Calculated properties

Q: What does rev-vdW-DF2//r2SCAN+rVV10 give for the reaction SiHCl* → Si* + HCl(g) (elimination from an adsorbed fragment; the group's Cl leaves with one of its own H atoms) bridging neighbouring atoms of two dimers in one row (Si and Si) on clean Si(001)-(2×1) apart from the reaction site (2.36 nm² cell) (remark: not checked against measurements; a state with two lone dangling bonds may have a lower, spin-polarized form)?
A: The reaction energy (to the separated products) is 1.93 eV.

Task: estimate the RPBE//rev-vdW-DF2 result for the reaction Ru(dmpd)* → Ru(CH3C(CH2)CC(CH2)CH3)* + H* on Ru(10-11) (dmpd: 2,4-dimethylpentadienyl) (remark: this method puts whole depositions too far uphill).
Answer: reaction energy (each species adsorbed separately) 0.11 eV

Q: What does RPBE//rev-vdW-DF2 give for loss of one H atom from adsorbed TaH3 to the surface, forming TaH2* and H*, on Si-terminated TaSi2(10-12) (remark: this method puts whole depositions too far uphill; the surface itself rearranges)?
A: The reaction energy (each species adsorbed separately) is -0.05 eV.

Q: What does RPBE//rev-vdW-DF2 give for CH3NH2(ads) → CH2NH2(ads) + H(ads) on the Rh(111) surface (remark: not checked against measurements)?
A: The reaction energy (each species adsorbed separately) is 0.13 eV.

Task: estimate the rev-vdW-DF2 on r2SCAN+rVV10 geometries result for the reaction Si-CH3 + HCl → Si-Cl + CH4 of one molecule with one Si-CH3 bond in OSG network (SiCOH) of composition Si30C10O55H30 with a third as many CH3 groups as silicon atoms (at one 1.84 Å bond picked for a low product, with the attacked Si bonded to 3 O and 1 C, and the leaving C to 3 H and 1 Si at angles of 111°, 111° and 111° to the bond) (remark: the same calculation in r2SCAN+rVV10 missed its lab check on reaction energies; the glass is a bond-switching model).
Answer: reaction energy (from the free gas and the empty glass, with the by-product removed to the gas, negative if favourable) -0.95 eV

Q: What does PBE0-D3(BJ) on r2SCAN+rVV10 geometries give for the reaction Si-CH3 + HF → Si-F + CH4 of one molecule with one Si-CH3 bond in porous organosilicate glass (SiCOH) with two methyl groups to three Si (modelled as Si27C18O45H54) (at one 1.84 Å bond picked as typical, with the attacked Si bonded to 3 O and 1 C, and the leaving C to 3 H and 1 Si at angles of 110°, 111° and 112° to the bond) (remark: the same calculation in r2SCAN+rVV10 missed its lab check on reaction energies; the glass is a bond-switching model)?
A: The reaction energy (from the free gas and the empty glass, with the by-product removed to the gas, negative if favourable) is -1.43 eV.

Q: What does HSE06-D3(BJ)//r2SCAN+rVV10 with a ωB97M-V cluster correction give for the etch step (*O)2Si(CH3)2 + HF(g) + NH3(g) → (*O)2SiF(CH3) + CH4(g) + NH3(g) (HF replacing CH3, with NH3 as the proton's relay) on amorphous SiO2 with 4.1 Si-CH3 per nm² (at the Si that starts bonded to O at 1.64, O at 1.65, C at 1.84 and C at 1.85 Å, whose 1.84 Å bond breaks, 1.45 nm² cell) (remark: not checked against measurements; may include the release of crowding strain; one patch of a glass that a learned potential made; one site of one small amorphous model)?
A: The reaction energy (from the separated reactants to the separated products) is -1.91 eV and the reaction energy (from the separated reactants to the adsorbed products, before desorption) is -2.33 eV.

Q: What does optB88-vdW//rev-vdW-DF2 give for CHCCHCHCC(ads) → CCCHCHCC(ads) + H(ads) on the Mo(111) surface (remark: not checked against measurements)?
A: The reaction energy (each species adsorbed separately) is -0.22 eV.

Task: estimate the HSE06-D3(BJ)//r2SCAN+rVV10 with a ωB97M-V cluster correction result for the reaction GeH3* + H* → GeH2* + H2(g) (elimination from an adsorbed fragment; the group's H leaves with the other site's H) at two bonded surface atoms (Ge-GeH3 and Ge-H) on otherwise H-passivated Si(110) surface (1.25 nm² cell) (remark: not checked against measurements; the path's product lies well above the lowest).
Answer: reaction energy (to the separated products) 2.00 eV, reaction energy (to the adsorbed products, before desorption) 1.91 eV and desorption energy of the gaseous product 0.09 eV

Task: estimate the rev-vdW-DF2 result for the reaction Cu(Me-amd)* → Cu(CH3NC(CH3)NCH2)* + H* on Cu(111) (Me-amd: N,N'-dimethylacetamidinate) (remark: this method puts whole depositions too far uphill).
Answer: reaction energy (each species adsorbed separately) 0.60 eV

Q: What does optB88-vdW//rev-vdW-DF2 give for the elementary step NiI2* → NiI* + I* at the Ni/Si-terminated (111) surface of NiSi (remark: this method puts whole depositions too far uphill)?
A: The reaction energy (each species adsorbed separately) is -0.55 eV.

Q: What does RPBE//rev-vdW-DF2 give for SiCl4(a) → SiCl3(a) + Cl(a) on the Si-terminated (112) face of the tetragonal polymorph of WSi2 (remark: not checked against measurements)?
A: The reaction energy (each species adsorbed separately) is -1.43 eV.

Task: estimate the optB88-vdW//rev-vdW-DF2 result for the reaction CH2CHCH* → CHCHCH* + H* on Al/Co-terminated CoAl(110) (remark: not checked against measurements).
Answer: reaction energy (each species adsorbed separately) -0.18 eV

Q: What does HSE06-D3(BJ)//r2SCAN+rVV10 give for the reaction [C5H7O2]* + Hf(NO3)4 → NO3* + [C5H7O2]Hf(NO3)3 at a full inhibitor layer of acetylacetone (enol) (bound by Hacac + NH2* → C5H7O2* + NH3; 3.4 per nm²), less one molecule per cell, on a-Si3N4 surface bearing 4.3 NH2 groups and 4.3 NH groups per nm² (1.16 nm² cell) (remark: not checked against measurements; its edge-sharing tetrahedra may be unusually reactive; one patch of a glass that a learned potential made; the slab has a lower form)?
A: The reaction energy (from the separated reactants to the adsorbed products) is -1.30 eV.

Task: estimate the optB88-vdW//r2SCAN+rVV10 result for the reaction Hf(NMe2)4 → Hf(NMe2)3* + NMe2* (Hf(NMe2)4 = tetrakis(dimethylamido)hafnium) at a full inhibitor layer of bis(dimethylamino)dimethylsilane (bound by SiMe2(NMe2)2 + H* → SiC4H12N* + C2H7N; 1.4 per nm²), less one molecule per cell, on Cu2O(100) with 5.6 bridging OH per nm² (a model of copper's native oxide) (1.43 nm² cell) (remark: not checked against measurements; in the adsorbed product the ligand only bridges to the surface).
Answer: reaction energy (from the separated reactants to the adsorbed products) -1.50 eV

Q: What does r2SCAN+rVV10//rev-vdW-DF2 give for CH3C(CH2)2NH2* → CH3C(CH)(CH2)NH2* + H* on the Mo/N-terminated β-Mo2N(001) surface (remark: not checked against measurements)?
A: The reaction energy (each species adsorbed separately) is 0.06 eV.